DFT results

Al2Ru5Ta2Ti (P4/mmm)
functional: r²SCAN+rVV10
average DOS within approximately ±0.2 eV of the Fermi level: 0.271 states/eV per atom

ZnCuHfMg(110) slab (F-43m), 9.0 Å thin film
functional: r²SCAN+SOC
average DOS within approximately ±0.2 eV of the Fermi level: 0.482 states/eV per atom